First-principles data

compound; system; functional; remark; Ga 1s BE shift (initial state only) vs. mean Ga BE of the defect-free film [eV]; Ga 1s binding energy shift in the initial-state approximation, relative to the same atom without the defect [eV]
amorphous InGaZnO4 (cooled at 3 K/ps); "Ga atom (bonded to 4 O; 3.43 Å from the defect) at an O vacancy holding one H (charge +1; as H on metal; the missing O was bonded to 2 In and 1 Ga; nearest metals Ga at 1.8 Å, In at 2.0 Å, In at 2.4 Å, Zn at 3.2 Å and Zn at 3.3 Å)"; DFT (r2SCAN); "not checked against measurements; a learned potential made the glass; without the cell's charged background, about 0.2 eV higher per unit of positive charge; with the core hole its sign may differ"; 0.43; 0.18